Formula, Space group, Theory, Bulk modulus K [GPa]
tetragonal Pb3Si11, #119, PET-OMat-S (machine-learned potential), 63
Au4CuSi, P4/mmm, PBEsol, 135
monoclinic AlAgSe2O8, #12, PBEsol, 43
tetragonal MoFe5Ge2, #115, PET-OMat-S (machine-learned potential), 138
hexagonal Zn2CuMg, #194, PET-MAD-S 1.6 (machine-learned potential), 77
RbBaF3, R3c, PBEsol, 31
trigonal PtNbHfS6, #156, rVV10, 45
orthorhombic WMo4Ta, #38, PBEsol, 276